Formula & Space group & System & Functional & Remark & Result \\
\hline
w-AlN & - & Ir(Al) center, charge 0, spin 1, about C3v symmetry, nucleus: N with 4 Al at 1.87 to 1.90 Å, 4.79 Å from the atom with the most spin, mean of 6 alike & HSE06 hybrid DFT & - & ¹⁴N Fermi contact hyperfine constant 1.25 MHz; ¹⁴N anisotropic hyperfine constant b (A∥ = a + 2b) 0.29 MHz; CQ(¹⁴N) -0.28 MHz; η 0.10; Voronoi atomic spin population ρ 0.009 electrons; spin-up minus spin-down s occupation in the atom's PAW sphere 0.001 electrons \\
the reaction CH2C(O)CHC(CH2)O* → CH2C(O)CHC(CH)O* + H* on Ir(100) & - & - & optB88-vdW//rev-vdW-DF2 & not checked against measurements & reaction energy at infinite separation of the adsorbed species 0.02 eV \\
the reaction WO2Cl2(g) + 2 H2(g) + 2/3 NH3(g) → W(s) + 1/3 N2(g) + 2 HCl(g) + 2 H2O(g) & - & - & optB88-vdW//rev-vdW-DF2 & this method missed its lab check, putting depositions too far uphill & ZPE-uncorrected reaction energy (electronic energies only) 1.67 eV; free energy of reaction, ΔGr, at 200 °C and a partial pressure of 1 bar for each gas 1.32 eV; free energy of reaction, ΔGr, at 300 °C and a partial pressure of 1 bar for each gas 1.21 eV; free energy of reaction, ΔGr, at 400 °C and a partial pressure of 1 bar for each gas 1.11 eV \\
short-circuited WSi₂(001)/ZrO₂(001)/WSi₂(001) capacitor with a ferroelectric Pca2_1 film and Si-terminated electrodes & - & 8 cation planes thick, tetragonal WSi2 strained to fit the film, abrupt single-domain model, polarization counted from cubic fluorite, polarized from bottom to top, with one O moved from the film's outermost layer into the electrode at the top interface, one per 53 Å², neutral cell, planes counted from the interface that the polarization points away from & r²SCAN+rVV10 & not checked against measurements & polar cation–anion off-centring along the film normal in cation layer 2 0.29 Å; polar cation–anion off-centring along the film normal in cation layer 3 0.30 Å; polar cation–anion off-centring along the film normal in cation layer 4 0.30 Å; polar cation–anion off-centring along the film normal in cation layer 5 0.31 Å; polar cation–anion off-centring along the film normal in cation layer 6 0.32 Å; polar cation–anion off-centring along the film normal in cation layer 7 0.32 Å \\
hydroxylated bixbyite Y2O3(111), with 3.1 bridging OH per nm² & - & surface Y atom (bonded to 5 O, and to Cl of the adsorbate; 1.5 Å below the adsorbate-free surface's top heavy atom) beside reacted MoO2Cl2 (split into ClMoO2 (on O and Y) and Cl (on Y)), coverage 0.52 per nm² & HSE06 ΔSCF on r²SCAN+rVV10 geometries & its lab check passed, but had no case like this; its calibration, in a metal, may not carry over; other products may be lower; less sure for a transition metal in a compound & EB(Y 3d5/2) (adsorbate-free surface E_vac = 0, calibrated to one experimental line) 160.52 eV \\
a-SiO₂ (4.1 OH/nm²) & - & O atom (in C2H5OSb; bonded to C and Sb) of the adsorbed product of the step O-H* + O-Sb(OEt)2* → (O)2Sb(OEt)* + EtOH (earlier: Sb(OEt)3 binds at O-H and loses OEt as EtOH), at a coverage of 0.69/nm² & r²SCAN on r²SCAN+rVV10 geometries & one small patch, and a learned potential made the glass; the surface is metastable, as it has a lower form; the product may have lower forms; less sure, as electrons probably drifted into a level that the hole pulls down & O Bader charge (core-hole state, incl. hole charge) -0.69 e; number of electrons gained by the adsorbate on core-hole formation from Bader analysis, which overestimates the charge transfer 0.20 \\
non-crystalline In-Ga oxide of metal composition In:Ga = 2:1 & - & O atom (bonded to 4 In; 3.12 Å from the defect) at an O vacancy holding two H (charge 0; as two H on metals; the missing O was bonded to 2 In and 2 Ga; nearest metals In at 1.9 Å, Ga at 2.1 Å, In at 2.1 Å, Ga at 2.9 Å and Ga at 3.4 Å) & r2SCAN meta-GGA & such values missed their lab check; a learned potential made the glass; includes a lasting rearrangement of the glass & ¹⁷O quadrupole coupling constant (C_Q) 1.63 MHz; quadrupole asymmetry parameter η 0.89 \\
β-Si₃N₄(0001) with 6.0 × 10¹⁴ Cl/cm² and 6.0 × 10¹⁴ NH/cm² & - & etch step (*N)2(*NH)SiCl + HCl(g) → (*N)(*NH)SiCl2 + *NH (HCl breaking the Si-N back bond (to *N)), A_cell = 1.50 nm² & r²SCAN+rVV10 & this method missed its lab check on barriers; a higher saddle may lie on the way; the product is barely a minimum; the saddle covers only a later part of the step; the saddle covers only part of the step; the saddle may be that of another motion & reverse barrier 0.01 eV \\
an extra C atom in amorphous Ti47N33O20 & - & in one cell, at the highest saddle of the easiest endless path, with nearby atoms N 1.38, Ti 1.97, Ti 1.98, Ti 2.02 Å away & r2SCAN meta-GGA & a learned potential made the glass & Bader atomic charge q(C) -0.57 e; approximate volume change per added C atom 17.7 Å³; greatest distance moved by a host atom (one of the nitrogen atoms) 1.40 Å \\
AlCl₂* on Al/Co-terminated CoAl(110) precovered with 5.5 P*/nm² & - & slab cell with a surface area of 0.91 nm² & r²SCAN+rVV10//rev-vdW-DF2 & the same calculation in rev-vdW-DF2 missed its lab check on clean surfaces; the energy of spin polarization is rev-vdW-DF2's; the program warned about an electronic state; the slab's lower magnetic state isn't used & formation energy with Al(s), HCl(g) and H₂(g) as reference states -4.11 eV; ΔE_ads relative to the clean surface (positive = weaker adsorption) 0.00 eV \\
aqueous Ge–H oxidation of Ge, modeled by the cluster Ge(GeH₃)₂(OH)-H, with HO₂⁻ as the oxidizing agent & - & pathway other than the lowest located, oxidation via two or more elementary steps, 3 additional waters treated explicitly, 1 molar etchant & r²SCAN-D4/SMD//B3LYP-D4 & this method missed its lab check; rough, as a constrained structure stands in for a saddle; ωB97M-V's barriers for Ge and SiGe are far above those from measured etch rates & overall free-energy barrier ΔG‡ (25 °C, largest climb from the reactants or any earlier minimum) 77.0 kJ mol⁻¹ \\
TiN(111)/Hf₀.₅Zr₀.₅O₂ (orthorhombic)/TiN(111) + 5.6 O/nm² & - & Ti atom (bonded to 5 N at 2.04 to 2.14 Å; 2.2 Å from the defect's centre; 2.3 Å into the electrode from the electrode's outer plane that the polarization points towards) at an N vacancy (3.5 Å into the electrode from the electrode's outer plane that the polarization points towards) in a stack & PBEsol ΔSCF on r²SCAN geometries & atoms' shifts narrowly missed their lab check; one small model of the interface; the oxide has a head-to-head domain wall & XPS binding-energy shift of Ti 2p from the same atom's defect-free value -0.27 eV; ΔEB^initial(Ti 2p) vs. the same atom without the defect -0.32 eV; final-state contribution to the Ti 2p core-level shift relative to the same atom without the defect 0.05 eV \\
B2H6 adsorbed on chlorinated monoclinic HfO2(-111), with 2.3 terminal Cl and 6.9 bridging Cl per nm² & - & coverage 0.76 per nm², intact & r²SCAN+rVV10 & - & Bader charge on the adsorbate (net, positive for electron loss) 0.00 e; adsorption-induced change in vacuum level, ΔE_vac -0.03 eV \\
substitutional Cl at the O site in amorphous InGaZnO₄ & - & threefold O site in the pristine host, with Ga at 1.83 Å and Zn at 1.93 and 1.96 Å & HSE06 (relaxed in HSE06) & a learned potential made the glass; not checked against measurements; one site in one model; one of its charges may have a lower form; includes a lasting rearrangement of the glass & (+1/−1) defect level below the bottom of the conduction band -1.49 eV \\
amorphous Ga-Zn oxide (Ga:Zn = 2:1) & - & O atom (bonded to 1 Ga and 2 Zn at 1.80 to 1.94 Å), defect-free, quenched sample 6 & r²SCAN with semicore states & such values missed their lab check; a learned potential made the glass & ¹⁷O quadrupole coupling constant (C_Q) 5.83 MHz \\
CCCCC adsorbate on Al/Cu-terminated θ-phase CuAl₂(101) & - & - & rev-vdW-DF2 & the surface itself rearranges & shortest adsorbate-to-substrate C–Al bond distance 1.94 Å; shortest adsorbate-to-substrate C–Cu bond distance 2.12 Å; maximum C–C bond distance in the adsorbate 1.38 Å \\
4H-SiC & P6₃mc, no. 186 & Hᵢ–Mg(Si) center, at a cubic (k) Si lattice site, total spin moment 1 μB in the 0 charge state and 0 μB in the -1 charge state & HISS & - & mass-weighted structural difference ΔQ = (Σ mi ΔR_i²)^½ between charge states 0 and -1 0.90 amu^½ Å; largest shift in atomic position between the relaxed 0 and -1 charge states 0.08 Å \\
F on O's site in amorphous In-Ga-Zn oxide (In:Ga:Zn = 1:3:2) & - & at an O site originally bonded to Ga at 1.85 Å, In at 2.09 Å, In at 2.09 Å & HSE06 hybrid DFT & a learned potential made the glass; not checked against measurements; one site in one model & Fermi level, counted upwards from the conduction band minimum, at which the ion takes two electrons and parts into a neutral O vacancy and a distant ion (charge +1) 0.22 eV \\
polar orthorhombic (Pca21) ZrO2 & - & (101) film at -3% biaxial strain, uniform polarization reversal through the tetragonal structure & HSE06 on r²SCAN+rVV10 geometries & - & calculated bandgap (at the transition state) 5.76 eV \\
non-crystalline In-Zn oxide of metal composition In:Zn = 1:3 & - & Zn atom (bonded to 4 O; to 5 O without the defect; 3.69 Å from the defect) at interstitial H (charge -1; as H on metal; nearest metals Zn at 1.6 Å, Zn at 1.7 Å, In at 3.0 Å, Zn at 3.0 Å and In at 3.1 Å) & r2SCAN meta-GGA & not checked against measurements; a learned potential made the glass; the structure isn't a minimum in HSE06; usually not the lowest form at this charge; without the cell's charged background, about 0.2 eV higher per unit of positive charge; with the core hole its sign may differ & initial-state Zn 1s core-level binding energy shift relative to the Zn average in the defect-free film -0.26 eV; change in the atom's initial-state Zn 1s binding energy on introducing the defect -0.04 eV \\
gaseous W(CO)(NH3) & - & name: ammine(carbonyl)tungsten & binary-encounter-Bethe (BEB) theory on G0W0 levels//ωB97X-D3(BJ) & not checked against measurements & ionization rate constant Kiz for Maxwellian electrons at Te = 2 eV 4.3e-15 m³/s; ionization rate constant Kiz for Maxwellian electrons at Te = 3 eV 1.6e-14 m³/s; ionization rate constant Kiz for Maxwellian electrons at Te = 5 eV 5.4e-14 m³/s; ionization rate constant Kiz for Maxwellian electrons at Te = 10 eV 1.7e-13 m³/s \\
clean (100) facet of the cubic polymorph of TaN (distorted structure) & - & surface Ta atom (bonded to H and 5 N; 0.7 Å below the adsorbate-free surface's top heavy atom; one of 2 alike) beside intact adsorbed SiH2(NHtBu)2, at a coverage of 0.65/nm² & PBEsol ΔSCF on r²SCAN+rVV10 geometries & its lab check passed, but had no case like this; the thin slab distorts; the surface is metastable, as it has a lower form; the slab is probably too thin, so it may be 0.4 eV off; its calibration, in a metal, may not carry over & BE(Ta 4f7/2) relative to the Fermi edge with single-line experimental calibration 23.55 eV \\
gaseous NiCl2(NCMe) & - & name: (acetonitrile)dichloronickel & B2GP-PLYP-D3(BJ)//ωB97X-D3(BJ) & not checked against measurements; the ion may have a lower form & adiabatic electron affinity (optimised anion fragmented but still loosely held together) 2.91 eV \\
amorphous In-Ga-Zn-O (In:Ga:Zn = 2:3:1) & - & O atom (bonded to 1 In and 2 Ga at 1.86 to 2.27 Å), quenched structure 5, no defects & LAK on r²SCAN geometries & such values missed their lab check; a learned potential made the glass & ¹⁷O quadrupole coupling constant (C_Q) 5.28 MHz \\